With HSE06-D3(BJ), we obtain for the band of the symmetric N-H stretch of NH2 bonded to Si (2 modes per cell) at the reacting site after the step N-H* + HfCl4 → N-HfCl3* + HCl on α-cristobalite SiO<sub>2</sub>(101) surface with 4.9 NH<sub>2</sub>/nm² (1.6 nm² cell) (remark: not checked against measurements; one of several forms of this termination; the product may have lower forms) an infrared intensity (per cell, field normal to the surface) of 17 km/mol.